DFT results

crystal	symmetry	case	functional	remark	result
amorphous HfO2 with 6.7 OH/nm²	-	reaction HfCl4 → HfCl3* + Cl* at a full inhibitor layer of bis(dimethylamino)dimethylsilane (bound by SiMe2(NMe2)2 + H* → SiC4H12N* + C2H7N; 1.7 per nm²), less one molecule per cell,, 1.19 nm² periodic slab model	r2SCAN+rVV10	one patch of a glass that a learned potential made	Bader net atomic charge of the reacting O at the saddle point -1.38 e; Bader net atomic charge of the reacting Cl at the saddle point -0.74 e
amorphous Si2N2O (1.7 NH2/nm², 3.4 OH/nm², 3.4 NH/nm²)	-	reaction O-[C3H9Si]* + MoCl5 → O-MoCl4* + [C3H9Si]Cl at a full inhibitor layer of (dimethylamino)trimethylsilane (bound by SiMe3(NMe2) + H* → SiC3H9* + C2H7N; 2.5 per nm²), less one molecule per cell,, 1.18 nm² periodic slab model	r2SCAN+rVV10	not checked against measurements; its edge-sharing tetrahedra may be unusually reactive; one patch of a glass that a learned potential made; the slab has a lower form	energy of the transition state with respect to the separated reactants 1.49 eV; activation energy from the adsorbed state 2.22 eV; ΔE, separated reactants → separated products 0.10 eV
gas-phase dissociative electron attachment e⁻ + Ir(C5Me5)(CO) → Ir(CO) + C5Me5⁻	-	-	ωB97M-V//ωB97X-D3(BJ)	not checked against measurements; a ground state's spin is unsure	reaction threshold energy from thermochemistry at 0 K 2.01 eV
dissociation of adsorbed BHCl2 into adsorbed BHCl and Cl on W(110)	-	-	harmonic transition-state theory on RPBE//rev-vdW-DF2	-	log₁₀ of the forward rate constant k_f (s⁻¹) at 200 °C 12.1; log₁₀ of the forward rate constant k_f (s⁻¹) at 300 °C 12.3; log₁₀ of the forward rate constant k_f (s⁻¹) at 400 °C 12.4; log10(k_rev/s⁻¹) at 300 °C, per site at unit coverages 3.5; log₁₀ of the surface reaction probability per collision from the gas phase at 300 °C 0.0
borophosphosilicate glass (Si28B6P4O75, B:P:Si = 3:2:14)	-	one Cl2 molecule	rev-vdW-DF2 on r2SCAN+rVV10 geometries	not checked against measurements; the glass is a bond-switching model; in some cells a lower path may be missing	gas permeation barrier, taken as the maximum insertion energy along the easiest path through the glass with respect to the free gas (median of 5 supercells) 1.36 eV; diffusion energy barrier ΔE_diff (top of the easiest pathway through the glass, with the lowest-energy site as zero), median value for 5 cells 1.61 eV
hexagonal tantalum disilicide (TaSi2)	P6222, no. 180	vacancy-mediated migration of Li, substitutional on the Si site, paired with V_Si	optB86b-vdW on r2SCAN geometries	not checked against measurements; a lower, disordered structure isn't counted; activation energies built on it missed their lab check	E_m along [001] 0.59 eV; upper bound on the barrier to 3D long-range migration, E_m 1.32 eV; highest saddle-point energy for solute jumps, relative to the most stable solute–vacancy pair 0.29 eV
second intermediate in the aqueous cleavage of the Ge-Ge bond of Ge(GeH3)(OH)2-GeH3 (a cluster model of germanium) by water (helped by ethylenediamine)	-	3 further explicit waters, etchant at 1 mol/L, associative path; at this point: with the bond broken and a new group on the center	B3LYP-D4/C-PCM	-	r(Ge–Ge_leaving) 4.265 angstrom
gaseous [MgEt2]2	-	-	PBE0-D3(BJ)	-	shortest Mg–C bond distance between the central atom and a ligand 2.097 angstrom; maximum centre–ligand Mg–C bond distance 2.248 angstrom; IAO atomic charge at the Mg center 1.44 e; Q_Bader of the central Mg 1.61 e; interatomic distance between the two central atoms 2.683 angstrom
gas-phase reaction GeCpMe3 → GeCpMe2 + Me	-	-	a collision-limit estimate on ωB97M-V//PBE0-D3(BJ)	not checked against measurements	log₁₀ of the upper-bound high-pressure-limit rate coefficient in s⁻¹ at 200 °C -18.0; log₁₀ of the upper-bound high-pressure-limit rate coefficient in s⁻¹ at 300 °C -11.6; log₁₀ of the upper-bound high-pressure-limit rate coefficient in s⁻¹ at 400 °C -7.1
atomic Cl adsorbed on bare WC(0001), ending in W	-	coverage 1.14 per nm²	r2SCAN+rVV10	this method missed its lab check	adsorbate binding energy E_b (more negative = stronger binding) -4.81 eV; adsorption energy with respect to 1/2 Cl2(g) -3.50 eV
tetragonal perovskite lead(II) titanate	-	Ru_Pb defect	DD-RSH-CAM	-	E_ZPL (electron capture, initial charge +1) 2.03 eV; lattice relaxation energy for electron capture by the +1 charge state 1.02 eV; average phonon energy for electron capture in charge state +1 74 meV; lower bound on the Huang–Rhys factor S for electron capture in charge state +1 13.7; classical electron capture barrier for charge state +1 0.25 eV; vertical emission energy for radiative electron capture by the +1 state 1.01 eV
NbBr5* + Si* → NbBr4* + SiBr* on Si-terminated NbSi2(10-12)	-	-	RPBE//rev-vdW-DF2	further bonds break past the saddle	E_act vs. separately adsorbed reactants 0.52 eV
gas-phase reaction TaHCl4 → TaHCl3 + Cl	-	-	PBE0-D3(BJ)	-	BDE at 298 K 387.8 kJ mol⁻¹; reaction entropy at a temperature of 298 K and a pressure of 1 bar 150 J/(mol K)
gaseous CoS2	-	name: cobalt disulfide	ωB97M-V//ωB97X-D3(BJ)	the doublet is spin-contaminated, so the true gap may differ much; a ground state's spin is unsure	ΔE_el(S = 5/2 → S = 1/2) -0.06 eV
zinc-blende aluminium arsenide	F-43m, no. 216	O_As defect, charge -1, atom: As with 4 Al at 2.45 to 2.86 Å, 3.4 Å from the defect	HSE06 ΔSCF on r2SCAN geometries	such values missed their lab check	E_B(As 3d) − E_B(As 3d, perfect crystal) -0.61 eV
HCOOH* + I* → HCOO* + HI* on Mo(321)	-	-	rev-vdW-DF2	-	length of the breaking O-H bond in the transition state 1.73 angstrom; TS H···I distance (bond formation) 1.70 angstrom; abs(ν_imag) at the TS, rigid slab 34 cm⁻¹; net Bader charge of the adsorbate at the transition state -0.68 e; zero-point vibrational energy correction to the forward reaction barrier -0.12 eV
the aqueous equilibrium [Ni(C2H3N3)(H2O)5]²⁺ + C2H3N3 ⇌ [Ni(C2H3N3)2(H2O)4]²⁺ + H2O	-	ligand, in any protonation state: 1,2,4-triazole	LC-ωPBE-D3(BJ)/SMD//B3LYP-D4 with no outer waters	the same calculation in ωB97M-V/SMD missed its lab check; the method's mean absolute error on like measurements is 8.8 log units	log10 of the stability constant at 25 °C 3.0
gas-phase abstraction Ir(acac)(CO)2 + H → Ir(CH3C(O)CHC(CH2)O)(CO)2 + H2	-	acac: acetylacetonate	transition-state theory with Eckart tunneling on PW6B95-D3(BJ)//ωB97X-D3(BJ)	not checked against measurements	log₁₀ of the rate coefficient in cm³ molecule⁻¹ s⁻¹ at 100 °C in the high-pressure limit -13.1; log₁₀ of the rate coefficient in cm³ molecule⁻¹ s⁻¹ at 200 °C in the high-pressure limit -12.6; log₁₀ of the rate coefficient in cm³ molecule⁻¹ s⁻¹ at 300 °C in the high-pressure limit -12.2; log₁₀ of the rate coefficient in cm³ molecule⁻¹ s⁻¹ at 400 °C in the high-pressure limit -11.9
β-Si3N4(0001) surface with 6.0 NH2 and 6.0 NH groups per nm²	-	B atom (bonded to 3 Cl, and to N of the surface) of intact adsorbed BCl3, adsorbate coverage of 0.67 per nm²	r2SCAN on r2SCAN+rVV10 geometries	-	ground-state q_Bader(B) 2.10 e; Bader charge of B with the core hole (hole charge included) 0.75 e; screening electrons gained by the adsorbate with the core hole (Bader count, which overstates charge transfer) 0.57
electron-induced dipolar dissociation of gaseous TaHF into H⁻ and TaF⁺	-	-	CCSD(T)//ωB97X-D3(BJ)	not checked against measurements; a ground state's spin is unsure	reaction threshold energy from thermochemistry at 0 K 9.64 eV
the reaction Ta(NH)F5* → Ta(HF)NF4* on N-terminated ε-TaN(10-11)	-	-	harmonic transition-state theory on r2SCAN+rVV10//rev-vdW-DF2	the same calculation in rev-vdW-DF2 missed its lab check on barriers; a lower path, on which other bonds change too, may exist; the barrier may be far too high, as the path may not begin at the reactant's lowest pose; only an estimate, as no saddle converged	log₁₀ of the forward rate constant k_f (s⁻¹) at 200 °C -10.6; log₁₀ of the forward rate constant k_f (s⁻¹) at 300 °C -6.3; log₁₀ of the forward rate constant k_f (s⁻¹) at 400 °C -3.3; common logarithm of the rate constant of the back reaction in s⁻¹ at 300 °C 9.3
gaseous SnF(OH)3	-	name: fluorotrihydroxotin	binary-encounter-Bethe (BEB) theory on Hartree-Fock orbitals with an ωB97M-V threshold	not checked against measurements	electron-impact TICS at 200 eV 7.67 Å²; electron-impact TICS at 500 eV 4.85 Å²; electron-impact TICS at 1000 eV 3.03 Å²
isolated neutral Al–Zr atom pair	-	lowest-energy electronic state found	scalar-relativistic r2SCAN	-	energy difference ΔE between the second-lowest and lowest electronic configurations found at a separation of 1 Å 0.06 eV; energy difference ΔE between the second-lowest and lowest electronic configurations found at a separation of 1.1 Å 0.16 eV; energy difference ΔE between the second-lowest and lowest electronic configurations found at a separation of 1.2 Å 0.57 eV; energy difference ΔE between the second-lowest and lowest electronic configurations found at a separation of 1.3 Å 0.66 eV; energy difference ΔE between the second-lowest and lowest electronic configurations found at a separation of 1.4 Å 0.34 eV; energy difference ΔE between the second-lowest and lowest electronic configurations found at a separation of 1.5 Å 0.09 eV
Si(100)-(2×1), with one Br on each dimer atom	-	one impact of a neutral 25 eV Ar atom, incident along the normal, on a line that passes 0.53 Å from Si 2.5 Å below the top and 1.39 Å from Si 3.8 Å below the top, slab at 0 K, at the moment of the greatest force on the projectile	PBEsol on r2SCAN geometries	not checked against measurements; one trajectory, not a mean	relative potential energy (reference: substrate at rest, projectile far from the surface) 12.12 eV